crystal & symmetry & case & functional & remark & result & experiment \\
\hline
CoCuAl$_2$ & P4/mmm & uniaxial strain ∥ [100]: +1.5%, transverse dimensions constant & PBE & - & net moment 0.13 μB per atom & - \\
alpha-Ge$_3$N$_4$ & - & under biaxial strain of +0.5% in the (0001) plane & LDA & - & lattice constant a 8.206 Å; lattice constant c 5.884 Å; density 5.303 g/cm³; mean distance to the nearest neighbour 1.823 Å; shortest distance from N to its first shell of neighbours 1.816 Å; longest distance from N to its first shell of neighbours 1.840 Å & unstrained Ge3N4 (α, P31c): a = 8.196, c = 5.93 Å, density 5.25 g/cm³ \\
WS$_3$ & P4/nmm & - & PBE & doubtful & elastic constant C11 86.40 GPa; elastic constant C12 40.85 GPa; elastic constant C13 1.20 GPa; elastic constant C33 2.89 GPa; elastic constant C44 -0.33 GPa & - \\
YCr3ZnO8 & P3m1 & - & PBE+U & - & largest spin moment on one atom 2.650 μB & - \\